Simulation summary

Task: estimate the transition-state theory on rev-vdW-DF2 with r2SCAN+rVV10's prefactor result for a single S atom adsorbed on clean orthorhombic NiSi(010) (Pnma axes, b shortest) (remark: the same calculation in r2SCAN+rVV10 missed its lab check on barriers; probably depends on the cell's size; the thin slab distorts; the surface is metastable, as it has a lower form).
Answer: rate per path of hopping in the second easiest direction (25 °C) 3.2e-10 s⁻¹, rate per path of hopping in the second easiest direction (100 °C) 9.5e-06 s⁻¹, rate per path of hopping in the second easiest direction (250 °C) 1.2 s⁻¹ and rate per path of hopping in the second easiest direction (400 °C) 790 s⁻¹

Q: What does transition-state theory on RPBE with r2SCAN+rVV10's prefactor give for a V monomer on Cu(110) (remark: the same calculation in r2SCAN+rVV10 missed its lab check on barriers; the adatom is metastable, as it's lower once it enters or rearranges the surface)?
A: The rate per path of hopping in the second easiest direction (25 °C) is 2.9e-10 s⁻¹, the rate per path of hopping in the second easiest direction (100 °C) is 8.5e-06 s⁻¹, the rate per path of hopping in the second easiest direction (250 °C) is 1.0 s⁻¹ and the rate per path of hopping in the second easiest direction (400 °C) is 680 s⁻¹.